Simulation summary

F-decorated V_P near the In-terminated interface of Al2O3 on InP(001), 2.0 Å into the InP from interface 1, the upper cation-terminated (001) face of InP against Al2O3
functional: TASK
remark: one site in one model; a metastable level in HSE06; includes a wider rearrangement of the stack; the same calculation in HSE06 missed its lab check
transition level above valence band of InP (-1/-2): 1.65 eV